Computed values

Q: What does transition-state theory on r²SCAN+rVV10 give for an isolated Ru adatom on Cu(100) under 1.5% biaxial compressive strain (remark: not checked against measurements)?
A: The single-path hopping rate in the most favourable direction at 25 °C is 6.5 s⁻¹, the single-path hopping rate in the most favourable direction at 100 °C is 1500 s⁻¹, the single-path hopping rate in the most favourable direction at 250 °C is 750000 s⁻¹ and the single-path hopping rate in the most favourable direction at 400 °C is 2.3e+07 s⁻¹.